Computed values

crystal & symmetry & system & theory & remark & Franck–Condon energy E$_{FC}$ in final charge state 0, from the ground-state geometry of initial charge state -1 [eV] & Franck–Condon energy E$_{FC}$ in final charge state -1, from the ground-state geometry of initial charge state 0 [eV] \\
\hline
α-quartz SiO2 & P3221 & Sn on Si's site, net spin 0 μB at charge 0 and 1 μB at charge -1 & HSE06 & the same atoms are lower as another defect; such values missed their lab check & 2.07 & 1.52 \\